Simulation summary

Q: What does SevenNet-l3i5 (machine-learned potential) give for Cd4Se2STe [Cmmm, orthorhombic]?
A: The bulk elastic modulus is 59 GPa.

Task: estimate the PBEsol result for Cd5ZnTe4Se2 [Cm].
Answer: cell volume per atom 31.0 Å3/atom